Computed values

compound	space group	case	method	result
LaIr4Se8	No. 166	I_Se center (site 1 of 2), 1-in-16 replacement	r2SCAN	electronic density of states near the Fermi level (within about 0.4 eV) 0.279 states/eV per atom
SrAcO2I	No. 107	Cl_I center, with 11.1% chlorine	RS-DDH	theoretical largest spacing between adjacent energy levels near the Fermi level 5.000 eV; theoretical E_LUMO − E_HOMO 5.000 eV